Computed values

crystal; symmetry; system; functional; remark; result
Mn₂NiGaN; P4/mmm; -; GGA-PBEsol; -; "electronic density of states near the Fermi level (within about 0.2 eV) 0.560 states/eV per atom; electron spin polarization in an energy window around EF 1.36 %; largest atomic spin magnetic moment 1.612 μ_B; G_VRH 93.67 GPa; aggregate Young's modulus Y (VRH) 246.1 GPa; C11 412.1 GPa"
Hg₂AsI; P3m1; -; PET-MAD-S 1.6 (machine-learned potential); -; "G_VRH 7.52 GPa; aggregate Young's modulus Y (VRH) 20.65 GPa; C11 55.00 GPa; C12 31.91 GPa; C13 8.81 GPa; C33 43.45 GPa"
AuAlS₂; P4/mmm; -1% equibiaxial strain in (010); rev-vdW-DF2; -; "length of lattice vector c 5.065 Å; ρ_calc 6.903 g/cm^3; average nearest-neighbor distance 2.532 Å; distance from gold to the closest atom in its first coordination shell 2.532 Å; d_max from Au to its first coordination shell 2.616 Å; out-of-plane strain ε⊥ for the (010) orientation 1.043 %"
BiSb₃Se₃Te₃; -; sheet; DFT-LDA; doubtful; conduction band minimum below the vacuum level 4.8 eV
Fe3Co2Ni7; P-4m2; +2.4% biaxial strain in the (001) plane; GGA-PBEsol; -; out-of-plane strain ε⊥ for the (001) orientation -2.883 %
Ge₂Sb₂Te₅; P1̄; 61% unlike-species pairs, P1̄ ordering; GGA-PBE; -; relative energy E_rel (reference: Cm ordering) 16.63 meV per atom
Co₇Si₄; P6̄m2; FM; GGA-PBE; -; "electron spin polarization in an energy window around EF -20.32 %; largest atomic spin magnetic moment 0.875 μ_B"
Hg₄SSe₃; Cm; -; Stillinger-Weber (force field); without LO-TO splitting; maximum zone-center phonon frequency (no LO-TO splitting) 331 cm^-1
La₂FeCoO₆; P1̄; -; LAK; -; magnetic moment per atom 0.5 Bohr magnetons per atom
MnFeNi2; Pmmm; +2% biaxial strain in the (001) plane; AM05; -; magnetic moment per atom 0.0 Bohr magnetons per atom
MgZn; P6₃/mmc; +2.4% strain applied along the [0001] axis; GGA-PBE; doubtful; E(ε) − E(0) 1.067 meV per atom
GeSi₂O₆; C2; -; GGA-PBE; -; average of the 4 shortest interatomic distances from the Ge site 1.755 Å